Task: estimate the r²SCAN+rVV10 result for ZnSnN2 (P-4m2).
Answer: net magnetic moment 0.00 μB per atom

Q: What does r2SCAN give for Ba4Al6O13 (I-43m)?
A: The net magnetic moment is 0.00 μB per atom.

Q: What does r2SCAN give for RbAlO2 (Fd-3m)?
A: The net magnetic moment is 0.00 μB per atom.

Task: estimate the r2SCAN result for NaNpO3 (Pnma).
Answer: net magnetic moment 0.40 μB per atom

Task: estimate the r2SCAN result for Lu2ZnSe4 (P63mc).
Answer: net magnetic moment 0.00 μB per atom

Q: What does r2SCAN give for PdSbP (P213)?
A: The net magnetic moment is 0.00 μB per atom.

Task: estimate the PBEsol result for ThNb2C3 (Immm).
Answer: net magnetic moment 0.00 μB per atom

Q: What does r²SCAN+U give for Th2V2O9 (Cmce)?
A: The net magnetic moment is 0.00 μB per atom.

Q: What does r2SCAN give for B2CS (Pmc21)?
A: The net magnetic moment is 0.00 μB per atom.

Task: estimate the r²SCAN+rVV10 result for NbS2 (P-62c) (remark: the magnetic order is undecided).
Answer: net magnetic moment 0.28 μB per atom

Q: What does r2SCAN give for Cu24AsSe11 (P1)?
A: The net magnetic moment is 0.00 μB per atom.

Task: estimate the r2SCAN result for Sc4As3Se (P-6m2).
Answer: net magnetic moment 0.00 μB per atom

Task: estimate the r²SCAN+D4 result for trigonal GeSb4Te7.
Answer: net magnetic moment 0.00 μB per atom

Q: What does r2SCAN give for CsPd4AlGe2 (P4/mmm)?
A: The net magnetic moment is 0.00 μB per atom.

Q: What does r2SCAN give for CdSiSb2 (I-42d)?
A: The net magnetic moment is 0.00 μB per atom.

Task: estimate the r2SCAN result for Sr3Ag9S8 (Pc).
Answer: net magnetic moment 0.00 μB per atom

Q: What does r2SCAN give for Ti3Pt2B4 (P-3m1)?
A: The net magnetic moment is 0.00 μB per atom.

Task: estimate the r2SCAN result for ThFeP (P63/mmc).
Answer: net magnetic moment 0.00 μB per atom

Task: estimate the SCAN result for W2Be3Si (P63/mmc).
Answer: net magnetic moment 0.00 μB per atom

Q: What does r2SCAN give for Nb2MoIn (P4/nmm)?
A: The net magnetic moment is 0.00 μB per atom.

Q: What does HSE06+D3 give for GeAs2Se4 (R-3m)?
A: The net magnetic moment is 0.00 μB per atom.

Q: What does r2SCAN give for CuNb2O6 (Immm)?
A: The net magnetic moment is 0.00 μB per atom.

Task: estimate the r2SCAN result for phenakite-type LiZnAsO4.
Answer: net magnetic moment 0.00 μB per atom

Task: estimate the r2SCAN result for Sc3Hf2Sn3 (Pnma).
Answer: net magnetic moment 0.00 μB per atom